DFT results

Si<sub>2</sub>H<sub>6</sub>* dissociation to SiH<sub>3</sub>SiH<sub>2</sub>* + H* on O/Ru(0001) with 11.8 O atoms/nm², A = 1.02 nm² by optB88-vdW//rev-vdW-DF2 (remark: the same calculation in rev-vdW-DF2 missed its lab check on clean surfaces' barriers; any barrier to entering the layer is left out) -> energy of the transition state relative to the gas-phase reactant -0.47 eV
HCOOH* dissociation to HCOO* + H* on Cl/Mo(110) with 5.3 Cl atoms/nm², A = 1.12 nm² by r2SCAN+rVV10//rev-vdW-DF2 (remark: the same calculation in rev-vdW-DF2 missed its lab check on clean surfaces' barriers; the barrier may be too high, as the path starts above the reactants' lowest state; the layer rearranges into a higher form than its reference, and a lower one may exist; any barrier to entering the layer is left out) -> energy of the transition state relative to the gas-phase reactant -0.53 eV
N<sub>2</sub>H<sub>4</sub>* → NH<sub>2</sub>NH* + H* on Rh(111) precovered with 2.0 CH<sub>2</sub>CHCH<sub>2</sub>/nm², A = 1.01 nm² by rev-vdW-DF2 (remark: this method missed its lab check on clean surfaces' barriers; any barrier to entering the layer is left out) -> energy of the transition state relative to the gas-phase reactant -0.49 eV
surface reaction H<sub>2</sub>O(ads) → OH(ads) + H(ads) on Al/Ni-terminated NiAl(110) initially covered with 10.7 O adatoms per nm², A = 0.94 nm² by optB88-vdW//rev-vdW-DF2 (remark: the same calculation in rev-vdW-DF2 missed its lab check on clean surfaces' barriers; the barrier may be too high, as the path starts above the reactants' lowest state; the surface itself rearranges; any barrier to entering the layer is left out) -> energy of the transition state relative to the gas-phase reactant -0.09 eV